Relaxed structures from a DFT study of BCl3 adsorbed on AlN(10-10), with one F on each top Al and one H on each top N

They can include metastable forms and reference structures, such as a clean host or a free molecule. Learned potentials proposed many of the starting structures, and made any amorphous part.

A slab (Al48BCl3F12H12N48), relaxed in r2SCAN+rVV10 with the first 60 atoms held:
124
Lattice="10.556 0 0 -4.6852 8.7729 0 0 0 33" pbc="T T F"
F 1.662 0.183 5
F 4.399 1.645 5
F 7.137 3.107 5
F -0.681 4.57 5
F 2.057 6.031 5
F 4.794 7.494 5
H 8.136 1.237 5.637
H 0.318 2.699 5.636
H 3.056 4.161 5.636
H 5.794 5.623 5.637
H -2.025 7.085 5.637
H 0.713 8.548 5.637
Al 1.38 0.71 6.552
N 8.307 0.917 6.597
Al 4.118 2.172 6.552
N 0.489 2.379 6.597
Al 6.856 3.635 6.552
N 3.227 3.841 6.597
Al -0.963 5.097 6.552
N 5.964 5.304 6.597
Al 1.775 6.559 6.552
N -1.854 6.766 6.597
Al 4.513 8.021 6.552
N 0.884 8.228 6.597
Al 6.636 0.751 7.45
Al -1.182 2.213 7.45
Al 1.556 3.675 7.45
Al 4.294 5.137 7.45
Al -3.524 6.599 7.45
Al -0.787 8.061 7.45
N 3.015 0.944 7.467
N 5.753 2.406 7.467
N -2.066 3.868 7.467
N 0.672 5.33 7.467
N 3.41 6.792 7.467
N -4.408 8.254 7.467
N 6.924 0.213 9.236
N -0.894 1.675 9.236
N 1.843 3.137 9.236
N 4.581 4.599 9.236
N -3.237 6.062 9.236
N -0.499 7.524 9.236
Al 0 0 9.25
Al 2.738 1.462 9.25
Al 5.476 2.924 9.25
Al -2.342 4.386 9.25
Al 0.395 5.848 9.25
Al 3.133 7.311 9.25
Al 5.278 0.001 10.14
Al 8.015 1.463 10.14
Al 0.197 2.925 10.14
Al 2.935 4.387 10.14
Al 5.673 5.849 10.14
Al -2.146 7.311 10.14
N 1.646 0.213 10.15
N 4.383 1.675 10.15
N 7.121 3.137 10.151
N -0.697 4.6 10.151
N 2.041 6.062 10.15
N 4.779 7.524 10.15
Al 1.369 0.732 11.94
N 8.293 0.944 11.929
Al 4.106 2.194 11.94
N 0.474 2.406 11.929
Al 6.844 3.656 11.94
N 3.212 3.868 11.929
Al -0.974 5.118 11.94
N 5.95 5.33 11.93
Al 1.764 6.581 11.939
N -1.868 6.792 11.93
Al 4.502 8.043 11.939
N 0.87 8.255 11.93
Al 6.647 0.732 12.829
N 3.015 0.943 12.843
Al -1.172 2.194 12.829
N 5.752 2.406 12.843
Al 1.566 3.656 12.829
N -2.066 3.868 12.842
Al 4.304 5.118 12.829
N 0.673 5.331 12.842
Al -3.514 6.579 12.83
N 3.41 6.793 12.843
Al -0.776 8.041 12.829
N -4.408 8.254 12.843
Al -0.011 0.021 14.627
N 6.923 0.214 14.612
Al 2.727 1.483 14.627
N 9.66 1.674 14.611
Al 5.464 2.945 14.628
N 1.845 3.137 14.611
Al -2.352 4.404 14.628
N 4.58 4.6 14.612
Al 0.387 5.866 14.628
N -3.235 6.06 14.614
Al 3.122 7.333 14.627
N -0.499 7.521 14.614
N 1.661 0.185 15.477
Al 8.026 1.444 15.526
N 4.396 1.65 15.48
Al 0.211 2.9 15.527
N 7.133 3.111 15.479
Al 2.945 4.368 15.526
N -0.679 4.567 15.471
Al 5.682 5.83 15.525
N 2.056 6.038 15.479
Al -2.135 7.291 15.524
N 4.792 7.5 15.479
Al 0.603 8.755 15.525
H 1.487 0.511 16.434
H 4.226 1.968 16.441
H 6.972 3.435 16.44
H -0.836 4.864 16.441
H 1.877 6.353 16.44
H 4.623 7.817 16.44
F 8.297 0.918 17.081
F 0.511 2.333 17.062
F 3.229 3.848 17.081
F 5.953 5.32 17.084
F -1.865 6.786 17.091
F 0.876 8.245 17.084
Cl -2.042 3.927 18.763
Cl 0.619 5.332 18.757
B -1.048 5.268 19.285
Cl -1.666 6.443 20.392

A slab (Al48BCl3F12H12N48), relaxed in r2SCAN+rVV10 with the first 60 atoms held:
124
Lattice="10.556 0 0 -4.6852 8.7729 0 0 0 33" pbc="T T F"
F 1.662 0.183 5
F 4.399 1.645 5
F 7.137 3.107 5
F -0.681 4.57 5
F 2.057 6.031 5
F 4.794 7.494 5
H 8.136 1.237 5.637
H 0.318 2.699 5.636
H 3.056 4.161 5.636
H 5.794 5.623 5.637
H -2.025 7.085 5.637
H 0.713 8.548 5.637
Al 1.38 0.71 6.552
N 8.307 0.917 6.597
Al 4.118 2.172 6.552
N 0.489 2.379 6.597
Al 6.856 3.635 6.552
N 3.227 3.841 6.597
Al -0.963 5.097 6.552
N 5.964 5.304 6.597
Al 1.775 6.559 6.552
N -1.854 6.766 6.597
Al 4.513 8.021 6.552
N 0.884 8.228 6.597
Al 6.636 0.751 7.45
Al -1.182 2.213 7.45
Al 1.556 3.675 7.45
Al 4.294 5.137 7.45
Al -3.524 6.599 7.45
Al -0.787 8.061 7.45
N 3.015 0.944 7.467
N 5.753 2.406 7.467
N -2.066 3.868 7.467
N 0.672 5.33 7.467
N 3.41 6.792 7.467
N -4.408 8.254 7.467
N 6.924 0.213 9.236
N -0.894 1.675 9.236
N 1.843 3.137 9.236
N 4.581 4.599 9.236
N -3.237 6.062 9.236
N -0.499 7.524 9.236
Al 0 0 9.25
Al 2.738 1.462 9.25
Al 5.476 2.924 9.25
Al -2.342 4.386 9.25
Al 0.395 5.848 9.25
Al 3.133 7.311 9.25
Al 5.278 0.001 10.14
Al 8.015 1.463 10.14
Al 0.197 2.925 10.14
Al 2.935 4.387 10.14
Al 5.673 5.849 10.14
Al -2.146 7.311 10.14
N 1.646 0.213 10.15
N 4.383 1.675 10.15
N 7.121 3.137 10.151
N -0.697 4.6 10.151
N 2.041 6.062 10.15
N 4.779 7.524 10.15
Al 1.369 0.732 11.94
N 8.293 0.944 11.93
Al 4.106 2.194 11.94
N 0.474 2.406 11.93
Al 6.844 3.656 11.94
N 3.212 3.868 11.93
Al -0.974 5.118 11.941
N 5.95 5.33 11.929
Al 1.764 6.58 11.94
N -1.868 6.792 11.93
Al 4.501 8.043 11.94
N 0.87 8.255 11.929
Al 6.646 0.732 12.829
N 3.015 0.945 12.842
Al -1.171 2.192 12.83
N 5.752 2.407 12.843
Al 1.567 3.655 12.83
N -2.065 3.867 12.843
Al 4.304 5.118 12.829
N 0.673 5.33 12.843
Al -3.514 6.58 12.829
N 3.409 6.793 12.843
Al -0.776 8.042 12.829
N -4.409 8.255 12.842
Al -0.009 0.017 14.628
N 6.923 0.214 14.612
Al 2.729 1.48 14.628
N -0.893 1.673 14.615
Al 5.465 2.946 14.628
N 1.844 3.135 14.615
Al -2.353 4.407 14.627
N 4.58 4.6 14.612
Al 0.384 5.869 14.627
N 7.317 6.06 14.611
Al 3.121 7.332 14.628
N -0.497 7.524 14.611
N 1.663 0.18 15.471
Al 8.025 1.444 15.525
N 4.399 1.651 15.479
Al 0.208 2.905 15.524
N 7.135 3.113 15.48
Al 2.946 4.369 15.525
N -0.682 4.571 15.477
Al 5.683 5.83 15.527
N 2.054 6.037 15.48
Al -2.132 7.286 15.527
N 4.79 7.498 15.479
Al 0.603 8.755 15.527
H 1.505 0.476 16.441
H 4.219 1.965 16.44
H 6.965 3.43 16.441
H -0.856 4.897 16.435
H 1.884 6.354 16.441
H 4.629 7.822 16.44
F 8.296 0.933 17.084
F 0.478 2.4 17.092
F 3.219 3.859 17.084
F 5.956 5.304 17.082
F -1.829 6.719 17.062
F 0.888 8.235 17.082
Cl 2.961 0.941 18.755
Cl -4.381 8.303 18.758
B 1.295 0.871 19.284
Cl 0.676 2.04 20.396

A slab (Al48BCl3F12H12N48), relaxed in r2SCAN+rVV10 with the first 60 atoms held:
124
Lattice="10.556 0 0 -4.6852 8.7729 0 0 0 33" pbc="T T F"
F 1.662 0.183 5
F 4.399 1.645 5
F 7.137 3.107 5
F -0.681 4.57 5
F 2.057 6.031 5
F 4.794 7.494 5
H 8.136 1.237 5.637
H 0.318 2.699 5.636
H 3.056 4.161 5.636
H 5.794 5.623 5.637
H -2.025 7.085 5.637
H 0.713 8.548 5.637
Al 1.38 0.71 6.552
N 8.307 0.917 6.597
Al 4.118 2.172 6.552
N 0.489 2.379 6.597
Al 6.856 3.635 6.552
N 3.227 3.841 6.597
Al -0.963 5.097 6.552
N 5.964 5.304 6.597
Al 1.775 6.559 6.552
N -1.854 6.766 6.597
Al 4.513 8.021 6.552
N 0.884 8.228 6.597
Al 6.636 0.751 7.45
Al -1.182 2.213 7.45
Al 1.556 3.675 7.45
Al 4.294 5.137 7.45
Al -3.524 6.599 7.45
Al -0.787 8.061 7.45
N 3.015 0.944 7.467
N 5.753 2.406 7.467
N -2.066 3.868 7.467
N 0.672 5.33 7.467
N 3.41 6.792 7.467
N -4.408 8.254 7.467
N 6.924 0.213 9.236
N -0.894 1.675 9.236
N 1.843 3.137 9.236
N 4.581 4.599 9.236
N -3.237 6.062 9.236
N -0.499 7.524 9.236
Al 0 0 9.25
Al 2.738 1.462 9.25
Al 5.476 2.924 9.25
Al -2.342 4.386 9.25
Al 0.395 5.848 9.25
Al 3.133 7.311 9.25
Al 5.278 0.001 10.14
Al 8.015 1.463 10.14
Al 0.197 2.925 10.14
Al 2.935 4.387 10.14
Al 5.673 5.849 10.14
Al -2.146 7.311 10.14
N 1.646 0.213 10.15
N 4.383 1.675 10.15
N 7.121 3.137 10.151
N -0.697 4.6 10.151
N 2.041 6.062 10.15
N 4.779 7.524 10.15
Al 1.368 0.733 11.941
N 8.294 0.945 11.931
Al 4.106 2.195 11.941
N 0.474 2.406 11.933
Al 6.843 3.655 11.939
N 3.211 3.868 11.931
Al -0.973 5.117 11.94
N 5.95 5.33 11.927
Al 1.766 6.58 11.938
N -1.868 6.793 11.929
Al 4.501 8.043 11.94
N 0.871 8.255 11.927
Al 6.646 0.731 12.828
N 3.014 0.947 12.844
Al -1.17 2.192 12.835
N 5.752 2.406 12.845
Al 1.568 3.653 12.836
N 8.489 3.865 12.839
Al 4.305 5.118 12.828
N 0.676 5.329 12.838
Al 7.039 6.581 12.824
N 3.41 6.793 12.843
Al -0.776 8.046 12.823
N -4.41 8.257 12.844
Al 10.546 0.016 14.632
N 6.923 0.211 14.608
Al 2.73 1.477 14.634
N -0.89 1.675 14.628
Al 5.464 2.942 14.632
N 1.842 3.133 14.628
Al 8.195 4.405 14.618
N 4.584 4.599 14.608
Al 0.389 5.875 14.617
N 7.315 6.06 14.605
Al 3.122 7.33 14.63
N -0.495 7.527 14.602
N 1.663 0.173 15.472
Al 8.021 1.437 15.533
N 4.4 1.646 15.487
Al 0.198 2.925 15.539
N 7.137 3.109 15.482
Al 2.954 4.368 15.533
N -0.692 4.592 15.45
Al 5.683 5.828 15.526
N 2.055 6.032 15.479
Al -2.129 7.283 15.502
N 4.792 7.495 15.484
Al 0.605 8.751 15.528
H 1.512 0.47 16.444
H 4.224 1.955 16.45
H 6.967 3.435 16.441
H -0.852 4.895 16.417
H 1.879 6.356 16.437
H 4.625 7.816 16.445
F 8.242 0.866 17.079
F 3.307 3.875 17.081
F 5.997 5.302 17.073
F -1.821 6.742 17.058
F 0.885 8.184 17.067
Cl 0.435 2.487 17.596
F 3.031 0.45 18.194
B -2.08 8.276 19.019
Cl -3.799 7.965 19.093
Cl -0.956 7.505 20.086
